With r²SCAN, we obtain for SrCaTe4 (P4/nbm) (+1.6% uniaxial strain along [110]) an energy relative to the unstrained structure of 2.363 meV atom⁻¹ and a tension-positive uniaxial stress of 1.447 GPa.
With GGA-PBEsol, we obtain for K4Li2AlGaP4 (I222) (+0.75% biaxial strain in the (001) plane) an energy relative to the unstrained structure of 0.450 meV atom⁻¹ and a ⟨σ∥⟩ (tension positive) of 0.470 GPa.
With GGA-PBEsol, we obtain for AgAlS2 (P3m1) (-0.5% uniaxial strain along [11-20]) an energy relative to the unstrained structure of 0.158 meV atom⁻¹ and a tension-positive uniaxial stress of -0.547 GPa.
Calculations on MgGa2HfO6 (R3, No. 146) (under uniaxial strain of -1.5% in the [0001] direction) with r²SCAN yield an energy relative to the unstrained structure of 1.836 meV atom⁻¹ and a tension-positive uniaxial stress of -3.567 GPa.
With CHGNet 0.3.0 (machine-learned potential), we obtain for Ti2PtCuAl2 (P-6m2) (-1.6% uniaxial strain along [1-100]) an energy relative to the unstrained structure of 0.852 meV atom⁻¹ and a tension-positive uniaxial stress of -1.109 GPa.
Calculations on W3MoSe4Te4 (Cm, No. 8) (uniaxially strained by +2% along [100], zero transverse strain) with MACE-MPA-0+D3(BJ) (machine-learned potential) yield an energy relative to the unstrained structure of 1.717 meV atom⁻¹ and a tension-positive uniaxial stress of 1.162 GPa.
Calculations on fluorite-type PtSn2 ((111) plane strained biaxially by +0.75%) with PET-OMat-S (machine-learned potential) yield an energy relative to the unstrained structure of -0.005 meV atom⁻¹ and a ⟨σ∥⟩ (tension positive) of 0.084 GPa.
Calculations on AuBe5-type UNi5 ((001) biaxial strain, ε∥ = +3%, ε⊥ = 0) with B3LYP+SOC yield an energy relative to the unstrained structure of 25.93 meV atom⁻¹ and a ⟨σ∥⟩ (tension positive) of 9.822 GPa.
With OFR2, we obtain for Ru2BiO6 (P-31m, No. 162) ((0001) plane strained biaxially by +2%) an energy relative to the unstrained structure of 6.776 meV atom⁻¹ and a ⟨σ∥⟩ (tension positive) of 4.436 GPa.
Calculations on Mo2O2ICl7 (P1, No. 1) ((100) plane strained biaxially by +1.5%) with r2SCAN+rVV10 yield an energy relative to the unstrained structure of 1.025 meV atom⁻¹ and a ⟨σ∥⟩ (tension positive) of 0.566 GPa.
Calculations on InAlSb2 (R3m) (+1% biaxial strain in the (0001) plane) with rev-vdW-DF2 yield an energy relative to the unstrained structure of 1.846 meV atom⁻¹ and a ⟨σ∥⟩ (tension positive) of 0.874 GPa.
Calculations on CrCoPt2 (P4/mmm) (+4.5% biaxial strain in the (001) plane, other dimensions held) with MACE-MPA-0 (machine-learned potential) yield an energy relative to the unstrained structure of 76.66 meV atom⁻¹ and a ⟨σ∥⟩ (tension positive) of 17.24 GPa.
Calculations on CaAl2As2 (R-3m, No. 166) (shear strain of +3.6% between the [1-100] and [11-20] directions) with GGA-PBEsol yield an energy relative to the unstrained structure of 4.429 meV atom⁻¹ and a shear stress of 1.716 GPa.
With MACE-MPA-0 (machine-learned potential), we obtain for BaLuCuFeO5 (P4mm, No. 99) (under uniaxial strain of +0.75% in the [110] direction) (remark: not the ground state) an energy relative to the unstrained structure of 0.597 meV atom⁻¹ and a tension-positive uniaxial stress of 1.904 GPa.
Calculations on orthorhombic antimony trioxide (Pccn, No. 56) (uniaxially strained by -2.25% along [001], zero transverse strain) with PET-MAD-S 1.6 (machine-learned potential) yield an energy relative to the unstrained structure of 2.839 meV atom⁻¹ and a tension-positive uniaxial stress of -2.410 GPa.
With r2SCAN+D3(BJ), we obtain for XeC2O4F2 (C2/m) (-3% biaxial strain in the (100) plane) an energy relative to the unstrained structure of 2.314 meV atom⁻¹ and a ⟨σ∥⟩ (tension positive) of -0.435 GPa.